Computed values

| formula | method | remark | result |
|---|---|---|---|
| amorphous Al50La26Si24 oxide | a learned potential | - | mass per unit volume 3.812 g/cm3; total atom concentration 73.11 atoms/nm³; average cation coordination 4.935 |
| amorphous Si54Zn29Ge17 oxide | r2SCAN+rVV10 | a learned potential made the glass | density (d) 3.186 g/cm3; Young's modulus 61.9 GPa; average cation CN 4.01; average distance between bonded atoms 1.749 Å; ΔEf -2.41 eV per atom |
| amorphous Hf25.1Sr12.4O62.5 | r2SCAN with HSE06's shift | a learned potential made the glass | computed Tauc gap 5.50 eV; refractive index n at λ = 633 nm 1.971 |
| amorphous Ge12.8Ti11.9Nb7.4O67.9 | r2SCAN with HSE06's shift | a learned potential made the glass | computed Tauc gap 4.41 eV; refractive index n at λ = 633 nm 2.008 |
| amorphous silicon-tellurium-selenium (5 at.% Si, 68 at.% Te and 27 at.% Se) | r2SCAN+rVV10 | a learned potential made the glass | density (d) 5.280 g/cm3; Young's modulus 18.8 GPa; mean number of nearest neighbours 2.26; average distance between bonded atoms 2.674 Å; ΔEf 0.0449 eV per atom |
| amorphous Al17Hf14.1Si5.1O63.8 | r2SCAN+rVV10 | a learned potential made the glass | density (d) 5.949 g/cm3; Young's modulus 138 GPa; average cation CN 5.25; average distance between bonded atoms 1.935 Å; ΔEf -3.38 eV per atom |
| amorphous Zn56Ga29W15 oxide | r2SCAN+rVV10 | a learned potential made the glass | density (d) 5.813 g/cm3; Young's modulus 83.9 GPa; average cation CN 4.45; average distance between bonded atoms 1.932 Å; ΔEf -1.86 eV per atom |
| amorphous Hf22.7Al7.8Sc5O64.5 | r2SCAN+rVV10 | a learned potential made the glass | density (d) 7.666 g/cm3; Young's modulus 140 GPa; average cation CN 5.96; average distance between bonded atoms 2.059 Å; ΔEf -3.63 eV per atom |
| amorphous Sn18.2In8.2Hf6.1Zn3.2O64.2 | r2SCAN with HSE06's shift | a learned potential made the glass | refractive index n at λ = 633 nm 2.061 |
| amorphous In26.4Sn11.3O62.3 | r2SCAN with HSE06's shift | a learned potential made the glass | refractive index n at λ = 633 nm 2.123 |
| amorphous germanium-silicon-arsenic-tellurium (11 at.% Ge, 11 at.% Si, 30 at.% As and 48 at.% Te) | r²SCAN | a learned potential made the glass | zero-frequency dielectric constant 17.0 |
| amorphous Al56Zr39Hf5 oxide | r2SCAN with HSE06's shift | a learned potential made the glass | computed Tauc gap 5.43 eV; refractive index n at λ = 633 nm 1.930 |
| amorphous titanium lanthanum niobium oxide (La/(Ti+La+Nb) = 0.2, Nb/(Ti+La+Nb) = 0.14) | r2SCAN with HSE06's shift | a learned potential made the glass | computed Tauc gap 4.21 eV; refractive index n at λ = 633 nm 2.281 |
| amorphous germanium-tellurium-selenium (30 at.% Ge, 55 at.% Te and 15 at.% Se) | r2SCAN with HSE06's shift | a learned potential made the glass; this method failed a lab check: Tauc gap, between like materials | computed Tauc gap 0.722 eV |
| amorphous Nb11Ge8.3Si6.4Ta4.9O69.3 | r2SCAN+rVV10 | a learned potential made the glass | density (d) 4.189 g/cm3; Young's modulus 61.8 GPa; average cation CN 4.75; average distance between bonded atoms 1.839 Å; ΔEf -2.60 eV per atom |
| amorphous germanium-antimony-selenium (13 at.% Ge, 28 at.% Sb and 59 at.% Se) | r²SCAN | a learned potential made the glass | zero-frequency dielectric constant 19.8 |